Computed values

We ran r2SCAN+D3(BJ) on a 2D sheet of orthorhombic WMoS₄ [Cmm2, No. 35] (2-layer) and found that its electron affinity χ is 4.2 eV.
When a Br dopant on a S site (site 1 of 2) in a sheet of ZrTiSnS₆ (1 out of 24) is calculated with HSEsol, the electron affinity χ is 5.7 eV.
When monoclinic Ca₂NiWO₆(010) [P2₁/c, No. 14] (film thickness 8.3 Å) is calculated with r2SCAN+rVV10, the electron affinity χ is 4.0 eV.
We ran hybrid DFT (HSE06) on TiO₂-II(110) (film thickness 10.5 Å) and found that its electron affinity χ is 4.0 eV. In experiments on TiO2 (phase not stated), the electron affinity is 4.8 eV (single crystal, (110) face, derived from measured work function minus bulk Fermi level depth, UPS and conductivity).
We ran DFT (r2SCAN) on rhombohedral RbScTe₂(11-20) [R-3m, No. 166] (film thickness 8.5 Å) and found that its electron affinity χ is 2.9 eV.
We ran HISS+SOC on the (010) surface of BeCdHgTe3 [Cm] (6.5 Å film) and found that its electron affinity χ is 3.4 eV.
We ran DFT (PBEsol) on the (11-20) surface of CaZrNi2Sb2 [R3m] (8.7 Å film) and found that its electron affinity χ is 3.6 eV.
When orthorhombic MgZnO₂(100) [Pmma, No. 51] (film thickness 19.1 Å) is calculated with DFT (LDA), the electron affinity χ is 3.1 eV.
When monoclinic AgBS₂(100) [P2₁, No. 4] (film thickness 13.0 Å) is calculated with HISS, the electron affinity χ is 4.0 eV.
We ran DFT (LDA) on triclinic LiC₂HO₂(010) [P-1, No. 2] (film thickness 9.4 Å) and found that its electron affinity χ is 3.5 eV.
When the (001) surface of clinopyroxene CaZnGe2O6 [C2/c] (7.9 Å film) is calculated with hybrid DFT (HSE06), the electron affinity χ is 3.1 eV.
When hexagonal Sc₂GeTe(11-20) [P6₃/mmc, No. 194] (film thickness 4.0 Å) is calculated with DFT (r2SCAN), the electron affinity χ is 4.5 eV.
When orthorhombic ZrTaN₃(100) [Pnma, No. 62] (film thickness 11.4 Å) is calculated with r2SCAN+D3(BJ)-ATM, the electron affinity χ is 5.1 eV.
We ran hybrid DFT (HSE06) on tetragonal GaAl₄As₃Sb₂(100) [I-4m2, No. 119] (film thickness 4.2 Å) and found that its electron affinity χ is 3.6 eV.
When triclinic K₃BiO₄(010) [P-1, No. 2] (film thickness 12.3 Å) is calculated with DFT (PBEsol), the electron affinity χ is 3.6 eV.
We ran hybrid DFT (HSE06) on chalcopyrite AgInSe₂(110) (film thickness 8.6 Å) and found that its electron affinity χ is 4.3 eV.